In7RuSb8 in No. 42, two solute atoms near each other; r2SCAN+D3(BJ) (remark: doubtful); energy of the pair relative to the two isolated defects: -0.426 eV
ordered CaLaAg4Si3.5Ge0.5 in No. 74, two solute atoms far from each other; PET-OMAD-S (machine-learned potential); energy of the pair relative to the two isolated defects: 0.002 eV
Ba2Sr2Ge2AsSe7 in No. 1, two solute atoms near each other; LDA (remark: doubtful: it includes the strain energy of another functional's geometry); energy of the pair relative to the two isolated defects: -1.372 eV
Ni7RhAl8 in Fd-3m, far pair; HSE06 (remark: doubtful: it includes the strain energy of another functional's geometry); energy of the pair relative to the two isolated defects: 0.043 eV
Cs6Tl3Ti3Br16Cl2 in No. 107, two solute atoms far from each other; r2SCAN (remark: doubtful: the cells may be in different spin or electronic states, so their differences needn't come from the stated change); energy of the pair relative to the two isolated defects: 0.163 eV
Sr7TaO8 in Fmm2, close pair; WC (remark: doubtful: it includes the strain energy of another functional's geometry); energy of the pair relative to the two isolated defects: -0.741 eV
Mg7PdC4 in Fd-3m, far pair; PET-OMat-S (machine-learned potential); energy of the pair relative to the two isolated defects: -0.682 eV
Pd7SiAl8 in No. 227, two solute atoms far from each other; HSE06 (remark: doubtful: it includes the strain energy of another functional's geometry); energy of the pair relative to the two isolated defects: 0.609 eV
ZnIn6P5As2 in C2, far pair; r2SCAN+SOC (remark: doubtful: it includes the strain energy of another functional's geometry); energy of the pair relative to the two isolated defects: 0.061 eV
Gd2Nb2PO7 in No. 1, two solute atoms far from each other; HSE06 (remark: doubtful: it includes the strain energy of another functional's geometry); energy of the pair relative to the two isolated defects: -2.038 eV
Ti7FeIn4N4 in P-6m2, far pair; PET-OMat-S (machine-learned potential); energy of the pair relative to the two isolated defects: 0.009 eV
Ca3Ti5SbO12 in Cm, close pair; HSE06 (remark: doubtful: it includes the strain energy of another functional's geometry); energy of the pair relative to the two isolated defects: -1.313 eV
Zn8AgSe9 in R3m, far pair; r2SCAN+D3(BJ)-ATM; energy of the pair relative to the two isolated defects: -0.130 eV
K5SrNa2Ag4As4 in No. 1, two solute atoms near each other; MACE-MPA-0+D3(BJ) (machine-learned potential); energy of the pair relative to the two isolated defects: -0.058 eV
Mn3Ir2Pt10Ga in P4mm, middle pair; HSE06 (remark: doubtful: it includes the strain energy of another functional's geometry); energy of the pair relative to the two isolated defects: 0.199 eV
Ta5MoMn2Ga4C4 in Cm, close pair; r2SCAN (remark: doubtful: the reference from which the result counts may be unsound); energy of the pair relative to the two isolated defects: -0.031 eV
NiSb7Te6 in No. 8, two solute atoms far from each other; SOGGA (remark: doubtful); energy of the pair relative to the two isolated defects: -0.519 eV
Na6Np2O7N in No. 1, two solute atoms far from each other; r2SCAN (remark: doubtful: it includes the strain energy of another functional's geometry); energy of the pair relative to the two isolated defects: 0.159 eV
W2Ni5Pt in P-4m2, far pair; PBEsol; energy of the pair relative to the two isolated defects: 0.019 eV
Ge14Sb2Se19 in No. 146, two solute atoms far from each other; r2SCAN+rVV10 (remark: doubtful: the cells may differ in a second way, such as a distortion that only some of them made, so their differences needn't come from the stated change); energy of the pair relative to the two isolated defects: 0.193 eV
Y4Ru6SiGe9 in P1, middle pair; PBEsol (remark: doubtful: the reference from which the result counts may be unsound); energy of the pair relative to the two isolated defects: -0.003 eV
Zr9Mo3PdRh5 in No. 149, two solute atoms far from each other; HSE03 (remark: doubtful: it includes the strain energy of another functional's geometry); energy of the pair relative to the two isolated defects: -0.172 eV
Mg8PSe7 in No. 71, two solute atoms near each other; revPBE0 (remark: doubtful: it includes the strain energy of another functional's geometry); energy of the pair relative to the two isolated defects: -0.727 eV
NaAl11N12 in No. 146, two solute atoms far from each other; PET-OMat-S (machine-learned potential) (remark: doubtful: the cell, or its vacuum, may be too small for this result); energy of the pair relative to the two isolated defects: -0.829 eV